Calculated properties

- low-density amorphous structure of InGaZnO4 at 5.53 grams per cubic centimetre, O atom (bonded to 2 Ga and 1 Zn; 3.50 Å from the defect) at an O vacancy (charge +2; the missing O was bonded to 3 In and 1 Ga; nearest metals Ga at 2.1 Å, In at 2.3 Å, In at 2.6 Å, In at 2.6 Å and Ga at 3.3 Å): LAK on r²SCAN geometries (remark: such values missed their lab check; a learned potential made the glass; includes a lasting rearrangement of the glass) ¹⁷O NMR quadrupolar coupling parameter C_Q 5.81 MHz